DFT results

Q: What does DFT-PBEsol give for Sr₂PtZn₃Ga₄ in No. 115 (remark: without LO-TO splitting)?
A: The highest zone-center phonon is 206 cm⁻¹.

Q: What does SevenNet-0 (machine-learned potential) give for Hf₄Pt₃Pd in No. 6 (remark: without LO-TO splitting)?
A: The highest zone-center phonon is 143 cm⁻¹.

Task: estimate the SevenNet-l3i5 (machine-learned potential) result for Zr₃Ir₂Cu in No. 65 (remark: doubtful: it relaxed to a cell whose proportions differ from the given one's by over 8%; without LO-TO splitting).
Answer: highest zone-center phonon 189 cm⁻¹

Q: What does DFT-PBEsol give for Zn3BN3 in P4/mmm (remark: without LO-TO splitting)?
A: The highest zone-center phonon is 1716 cm⁻¹.

Q: What does DFT-HSE06 give for PdCu2In2 in R-3m (remark: without LO-TO splitting)?
A: The highest zone-center phonon is 171 cm⁻¹.

Q: What does DFT-PBEsol give for FeGa in Pm-3m (remark: without LO-TO splitting)?
A: The highest zone-center phonon is 266 cm⁻¹.

Q: What does GFN1-xTB (tight binding) give for Pd8Ag in I4/mmm (remark: without LO-TO splitting)?
A: The highest zone-center phonon is 168 cm⁻¹.

Task: estimate the MACE-MPA-0 (machine-learned potential) result for TiTaFeCo in F-43m (remark: without LO-TO splitting).
Answer: highest zone-center phonon 234 cm⁻¹

Q: What does PET-OMat-S (machine-learned potential) give for IrAgPtNiAl₄ in No. 47 (remark: without LO-TO splitting)?
A: The highest zone-center phonon is 385 cm⁻¹.

Q: What does DFT-r2SCAN give for BaSn₅ in No. 191 (remark: without LO-TO splitting)?
A: The highest zone-center phonon is 135 cm⁻¹.

Task: estimate the PET-OMAD-S (machine-learned potential) result for RhPtCu2Al2 in Fmm2 (remark: without LO-TO splitting).
Answer: highest zone-center phonon 384 cm⁻¹

Task: estimate the DFT-PBEsol result for SrZrN2 in R-3m (remark: without LO-TO splitting).
Answer: highest zone-center phonon 586 cm⁻¹

Task: estimate the DFT (LDA) result for Mg₂ScN in No. 166 (remark: without LO-TO splitting).
Answer: highest zone-center phonon 516 cm⁻¹

Q: What does HSE06+D3(BJ) give for C₃H₃N₃S₃ in No. 2 (remark: without LO-TO splitting)?
A: The highest zone-center phonon is 3408 cm⁻¹.

Task: estimate the PET-MAD-S 1.6 (machine-learned potential) result for Ti₃VC₃N in No. 160 (remark: without LO-TO splitting).
Answer: highest zone-center phonon 700 cm⁻¹

Task: estimate the SevenNet-0 (machine-learned potential) result for ScTiTaO₆ in No. 163 (remark: without LO-TO splitting).
Answer: highest zone-center phonon 711 cm⁻¹

Task: estimate the EAM (force field) result for WPd₄ in No. 87 (remark: without LO-TO splitting).
Answer: highest zone-center phonon 178 cm⁻¹

Q: What does PET-OMat-S (machine-learned potential) give for Ni₆AlTe₂ in No. 107 (remark: without LO-TO splitting)?
A: The highest zone-center phonon is 322 cm⁻¹.

Task: estimate the PET-OMAD-S (machine-learned potential) result for Hf₄NbN₄ in No. 87 (remark: without LO-TO splitting).
Answer: highest zone-center phonon 589 cm⁻¹

Q: What does PET-OMAD-S (machine-learned potential) give for Ti₃VC₂N₂ in No. 166 (remark: without LO-TO splitting)?
A: The highest zone-center phonon is 710 cm⁻¹.

Task: estimate the HISS result for ScInTe₂ in No. 166 (remark: without LO-TO splitting).
Answer: highest zone-center phonon 247 cm⁻¹

Q: What does rVV10 give for C6H10BrNPbS2 in P-1 (remark: without LO-TO splitting)?
A: The highest zone-center phonon is 3062 cm⁻¹.

Q: What does DFT-r2SCAN give for La₄InGaN₂ in No. 187 (remark: without LO-TO splitting)?
A: The highest zone-center phonon is 265 cm⁻¹.

Task: estimate the SevenNet-0+D3(BJ) (machine-learned potential) result for Zn₂Hg₂SSe₃ in No. 113 (remark: without LO-TO splitting).
Answer: highest zone-center phonon 266 cm⁻¹